With GGA-PBEsol, we obtain for Al5GaN5P (R3) a volume per atom of 12 Å^3/atom.
Calculations on Hf2ScN (Cmmm) with DFT-LDA yield a ΔEf of -1.1 eV/atom.
With PET-OMat-S (machine-learned potential), we obtain for GaInPSb (Pmm2) (+2% (100) biaxial strain) a volume per atom of 29 Å^3/atom.
Calculations on Rb2Zn2OSe2 (C2/m) with r2SCAN meta-GGA yield a mean nearest-neighbor distance dNN(Zn) of 1.889 angstrom.